According to optB88-vdW, the S$_\text{Se}$ defect (site 3 of 3) in Ti$_{5}$Se$_{8}$ (C2/m, no. 12) (1 in 16) has a D(E) averaged from about 0.4 eV below to about 0.4 eV above E$_{F}$ of 0.707 states/eV per atom.
According to DFT-r2SCAN, a (11$\bar{2}$0) slab of Rh$_{3}$Co$_{4}$ (R$\bar{3}$m, no. 166) (3.9 Å film) has a D(E) averaged from about 0.2 eV below to about 0.2 eV above E$_{F}$ of 0.960 states/eV per atom, a degree of spin polarisation around E$_{F}$ of -53.43 % and a largest local magnetic moment (spin contribution) of 2.245 Bohr magnetons.
According to r2SCAN+D3(BJ), TaMo3Se2S4Te2 (Cm) has a mean Se–neighbor distance (3 nearest neighbors) of 2.549 angstrom and a mean S–neighbor distance (3 nearest neighbors) of 2.408 angstrom.
According to r2SCAN+rVV10, the Cr$_\text{Mo}$ defect in Na$_{3}$MoCl$_{6}$ (P$\bar{3}$1c, no. 163) (1 in 4) has a substitution energy of -1.26 eV.
At the HISS level, a (110) slab of Zr$_{2}$CoGe (P2$_{1}$/m, no. 11) (9.0 Å film) shows a D(E) averaged from about 0.2 eV below to about 0.2 eV above E$_{F}$ of 0.472 states/eV per atom.
At the DFT-PBEsol level, the Se$_\text{S}$ defect (next to 1 Cu and 1 S) in CsCuS$_{4}$ (P2$_{1}$2$_{1}$2$_{1}$, no. 19) (1 in 32) shows a unit cell dimension a of 5.173 angstrom, a unit-cell parameter b of 8.750 angstrom, a unit cell dimension c of 13.55 angstrom, an average bond length at the dopant site (2 nearest neighbors) of 2.314 angstrom and a relative change in mean atomic volume of 0.369 %.
At the DFT-r2SCAN level, the Va$_\text{Cs}^{0}$ defect in CsUTiTe$_{5}$ (Pmma, no. 51) (32-atom cell, from the pure elements) (remark: doubtful: it includes the strain energy of another functional's geometry) shows a formation energy of 3.09 eV.
At the DFT-r2SCAN level, Co2PdPtNi8 (C2/m) shows a K$_{0}$ of 208 GPa.
According to DFT-r2SCAN, the P$_\text{Ge}$ defect (site 6 of 6) in SnSi$_{6}$CGe$_{6}$ (Cm, no. 8) (1 in 18) has a D(E) averaged from about 0.4 eV below to about 0.4 eV above E$_{F}$ of 0.057 states/eV per atom.
According to DFT-r2SCAN, the Va$_\text{P}^{0}$ defect in Ca$_{2}$Rh$_{3}$P (R$\bar{3}$m, no. 166) (24-atom cell) has a D(E) averaged from about 0.4 eV below to about 0.4 eV above E$_{F}$ of 0.470 states/eV per atom.
At the DFT-r2SCAN level, the Mn$_\text{Ta}$ defect in C14 TaCo$_{2}$ (P6$_{3}$/mmc, no. 194) (1 in 12) shows a substitution energy of -0.35 eV.
According to DFT-r2SCAN, Nb$_{4}$WC$_{2}$N$_{3}$ (P3m1, no. 156) has a D(E) averaged from about 0.4 eV below to about 0.4 eV above E$_{F}$ of 0.313 states/eV per atom.
According to DFT-r2SCAN, the (010) surface of CsTlTeSe2 (C2/m) (5.4 Å film) has an electron affinity of 2.54 eV.
At the DFT-r2SCAN level, a (111) slab of AuCu3-type TbTl$_{3}$ (5.4 Å film) (remark: not the ground state) shows a work function φ of 3.43 eV.
At the rev-vdW-DF2 level, L12 VRh$_{3}$ shows a D(E) averaged from about 0.4 eV below to about 0.4 eV above E$_{F}$ of 0.751 states/eV per atom.
According to DFT-PBEsol, the Mn$_\text{Ta}$ defect in TiTaRuCo (Pmmm, no. 47) (1 in 8) has a substitution energy of 0.16 eV.